Calculated properties

[r2SCAN+rVV10] Hg5Se4S (space group #160), V_Se^0, site 3a at 0 0 0.15, Se-rich (remark: ends as Hg on Se's site beside a vacancy of Hg): formation enthalpy = 1.36 eV